First-principles data

## Al(CH3)3I(ads) → Al(CH3)2I(ads) + CH3(ads) on Mo(110)
RPBE//rev-vdW-DF2 results
remark: an adsorbate has partly split; a pose with a barely broken bond is lower; a reactant or product has no intact minimum; further bonds break past the saddle
energy barrier for the surface reaction from the adsorbed initial state: 0.35 eV

## *CH3NC(CH3)NCH2 → *CH3NC(CH3)NCH + *H over Ru(0001)
r2SCAN+rVV10//rev-vdW-DF2 results
remark: the same calculation in rev-vdW-DF2 missed its lab check
energy barrier for the surface reaction from the adsorbed initial state: 0.43 eV
transition-state energy relative to the gas-phase reactant: -3.32 eV

## dissociation of adsorbed SiH3OC(CH3)(CHC(CH3)(O)) into acac* and SiH3* on Ir(211), acac: acetylacetonate
optB88-vdW//rev-vdW-DF2 results
remark: the same calculation in rev-vdW-DF2 missed its lab check; a lower, chelated state may have been missed; the path may rise further; the barrier may be far too high, as the path may not begin at the reactant's lowest pose; it probably has a faster way to split; only an estimate, as no saddle converged; a reactant or product has no intact minimum; further bonds break past the saddle
energy barrier for the surface reaction from the adsorbed initial state: 0.31 eV

## the reaction (CH3)3CNH2* → (CH3)3CNH* + H* on Si-terminated Mo3Si(110)
optB88-vdW//rev-vdW-DF2 results
remark: the same calculation in rev-vdW-DF2 missed its lab check
energy barrier for the surface reaction from the adsorbed initial state: 1.35 eV
transition-state energy relative to the gas-phase reactant: 0.03 eV

## dissociation of adsorbed CNH to adsorbed NH and C on the Rh(111) surface with atomic carbon preadsorbed at a coverage of 4.0 nm⁻², A = 1.01 nm²
r2SCAN+rVV10//rev-vdW-DF2 results
remark: the same calculation in rev-vdW-DF2 missed its lab check on clean surfaces' barriers; the barrier may be too high, as the path starts above the reactants' lowest state; the layer rearranges into a higher form than its reference, and a lower one may exist; the slab's lower magnetic state isn't used
energy barrier for the surface reaction from the adsorbed initial state: 1.88 eV
transition-state energy relative to that on the clean surface, both referenced to the gas phase: 0.86 eV

## I loss from TaI3* to give TaI2* and I* on the N-terminated (10-11) facet of epsilon-TaN
r2SCAN+rVV10//rev-vdW-DF2 results
remark: the same calculation in rev-vdW-DF2 missed its lab check
energy barrier for the surface reaction from the adsorbed initial state: 0.04 eV

## CH3CH2CH2CH* → CH3CH2CH2C* + H* on the Si-terminated C54-TiSi2(111) surface
r2SCAN+rVV10//rev-vdW-DF2 results
remark: the same calculation in rev-vdW-DF2 missed its lab check
energy barrier for the surface reaction from the adsorbed initial state: 0.61 eV

## CF3C(O)2CHC(O)CF(O)O(ads) → CF3C(O)2CHCO(ads) + OCFO(ads) on Cu(111)
r2SCAN+rVV10//rev-vdW-DF2 results
remark: the same calculation in rev-vdW-DF2 missed its lab check
energy barrier for the surface reaction from the adsorbed initial state: 0.75 eV

## CH3NC(CH3)NCH2(a) → CH3NC(CH3)NCH(a) + H(a) on NiAl(110)-Al/Ni
RPBE//rev-vdW-DF2 results
energy barrier for the surface reaction from the adsorbed initial state: 0.80 eV
transition-state energy relative to the gas-phase reactant: -0.16 eV